Computed values

- Au3 Ga1 Mg4 [P4/mmm, No. 123], (110) surface, 4.6 Å film: r²SCAN+SOC work function 4.0 eV
- Mg1 Zr2 [C2/m, No. 12], Na_{Zr} center, 1 in 24: MACE-MPA-0 (machine-learned potential) substitution energy 1.3 eV
- Ag1 Au5 [P4/mmm, No. 123]: r²SCAN+rVV10 density of states within about 0.4 eV of the Fermi level 0.279 states/eV per atom
- Al1 Ga2 In1 P4 [P3m1, No. 156], (11-20) surface, 9.8 Å film: HSE surface energy 0.7 J/m²
- Ba2AgZn3Sb4 [C222], Ge substituting for Sb (site 1 of 3), 1 in 12: v2-sregTM (remark: doubtful) density of states within about 0.4 eV of the Fermi level 0.228 states/eV per atom
- In2 Ir1 Mg4 Pd1 [P-6m2, No. 187], (11-20) surface, 11.5 Å film: GGA-PBEsol work function 4.2 eV
- Co1 Ni5 [P4/mmm, No. 123], (101) surface, 7.1 Å film: GGA-PBEsol work function 4.7 eV
- Mg2RhGa [P63/mmc], neutral Rh interstitial, 32-atom cell, from the pure elements: HSE (remark: doubtful: it includes the strain energy of another functional's geometry) formation energy -2.0 eV